ωB97M-V//ωB97X-D3(BJ) run on reaction HfCl4(PH3)(g) → HfCl4(g) + PH3(g) (remark: not checked against measurements) finished: bond dissociation energy at 0 K = 0.37 eV
HISS run on a Ga vacancy with added H near the interface of amorphous HfO2 on amorphous InGa3Zn2O8, 3.0 Å into the amorphous InGa3Zn2O8 from interface 1 (remark: one site in one model; the passivant doesn't stay bonded at the defect; includes a wider rearrangement of the stack; its depth differs with its charge; the same calculation in HSE06 missed its lab check) finished: (+1/-2) charge transition level above the VBM of amorphous InGa3Zn2O8 = 2.47 eV
harmonic transition-state theory on r2SCAN+rVV10//rev-vdW-DF2 run on the reaction cyclo[C(CHCH3)CHCHCHCH]* → cyclo[C(CHCH2)CHCHCHCH]* + H* on Ir(211) (remark: the same calculation in rev-vdW-DF2 missed its lab check on barriers) finished: base-10 logarithm of the forward reaction rate constant in s⁻¹ at 200 °C = 9.7, base-10 logarithm of the forward reaction rate constant in s⁻¹ at 300 °C = 10.2, base-10 logarithm of the forward reaction rate constant in s⁻¹ at 400 °C = 10.5, lg(k_rev/s⁻¹) at 300 °C, site-normalised, unit coverages = 3.6, log10 of the probability of reaction per surface impingement from the gas at 300 °C = 0.0
RPBE//r2SCAN+rVV10 run on (001)-(2×1) surface of Si, clean away from the reaction site, reaction H* + Cl* → HCl(g) (recombinative desorption) at the two atoms of one dimer (Si-H and Ge-Cl), 2.36 nm² cell (remark: not checked against measurements) finished: reaction energy with products at infinite separation = 1.68 eV
HSE06 ΔSCF run on SiO2 on Si0.75Ge0.25(001) biaxially strained to the Si lattice constant, O atom (bonded to 2 Si at 1.59 to 1.65 Å with an angle of 164°; 1.6 Å from the defect's centre; 0.4 Å into the amorphous SiO2 from the interface) at a Si dangling bond (backed by two Si and one O) (charge +1; 1.0 Å into the Si0.75Ge0.25 from the interface) in a stack (remark: atoms' shifts narrowly missed their lab check; one small model of the interface; the alloy is an ordered stand-in) finished: ΔBE(O 1s) vs. the interior mean of defect-free amorphous SiO2 = -0.14 eV
HSE06 on r2SCAN+rVV10 geometries run on wurtzite AlN with B on 8.33% of the cation sites and Lu on 8.33% of the cation sites, stress-free, one quasi-random Al40B4Lu4N48 cell, uniform polarization reversal through the layered hexagonal structure (remark: not checked against measurements) finished: polarization switching barrier = 263.2 meV per formula unit
r2SCAN+rVV10 run on a rearranged form of amorphous InGaZnO4 with OH, after replacing 6.9 OH per nm² by Br, 1.16 nm² cell (remark: a rebuilt layer, which a real surface needn't reach; from a provisional projection; one patch of a glass that a learned potential made) finished: mean Br-Zn ICOHP (added Br bonded to 1 Ga and 1 Zn) = -1.45 eV, mean Br-Zn bond order ICOBI (added Br bonded to 1 Ga and 1 Zn) = 0.25, mean Br-Ga ICOHP (added Br bonded to 1 Ga and 1 Zn) = -4.69 eV, mean Br-Ga bond order ICOBI (added Br bonded to 1 Ga and 1 Zn) = 0.65
LAK on r2SCAN geometries run on a-InGaZnO (In:Ga:Zn = 1:2:1), In atom (neighbours O at 2.03, 2.12, 2.19 and 2.20 Å; nearest metal Ga at 3.16 Å; 3.3 Å from the defect) with the most spin in its sphere at an O vacancy holding one H (charge 0; as H on metal; the missing O was bonded to 1 In and 2 Ga; nearest metals Ga at 1.9 Å, In at 2.1 Å, Ga at 2.6 Å, Zn at 2.7 Å and In at 3.3 Å) (remark: a learned potential made the glass; this form is never the stable one in HSE06) finished: s-channel spin population in the atom's projector augmented-wave sphere = 0.076 electrons, n_p↑ − n_p↓ within the atomic PAW sphere = 0.088 electrons, d-orbital spin population in the atom's PAW sphere = 0.007 electrons
HSE06-D3//r2SCAN+rVV10 run on TiCl4 adsorbed on a bare GaSb(110) slab, coverage 0.63 per nm², intact (remark: the same calculation in r2SCAN+rVV10 missed its lab check) finished: E_ads (negative for stable adsorption) = -1.15 eV
RPBE//r2SCAN+rVV10 run on bulk solid phase of HfF4 [C2/c], etch reaction HfF4(s) + 3 CH4(g) → HfF(CH3)3(g) + 3 HF(g) (remark: only r2SCAN+rVV10 has a lab check's verdict) finished: net reaction energy per atom removed = 7.50 eV
PBEsol run on Ru [P6_3/mmc], solute element Ag at the (0001)-oriented free surface, unreconstructed, with the B step (close-packed, with a triangular microfacet), on the vicinal (01-19) surface with terraces 10.5 Å wide on average, between A and B steps in turn, one Ag per 8.1 Å of step, with Ag in place of a step-edge Ru atom (remark: converged only to about 0.04 eV) finished: ΔΦ relative to the clean surface = -0.01 eV
RPBE run on Ta solute atom in the [001]-tilt Σ5 (310) symmetric grain boundary of bcc Mo, one solute atom per 0.78 nm² (remark: only its sign in r2SCAN was checked against measurements) finished: ΔW_sep per solute atom (Rice-Wang), as-cleaved solute site, negative for embrittlement = 0.13 eV